Calculated properties

Task: estimate the PET-OMAD-S (machine-learned potential) result for SnWS5 in I4mm, no. 107.
Answer: single-crystal elastic constant C11 6.52 GPa, single-crystal elastic constant C12 75.70 GPa, single-crystal elastic constant C13 4.82 GPa, single-crystal elastic constant C33 7.38 GPa and single-crystal elastic constant C44 1.35 GPa

Q: What does DFT (r2SCAN) give for TiSiC2 in R3m, no. 160?
A: The average volume per atom is 11.7 Å³ per atom.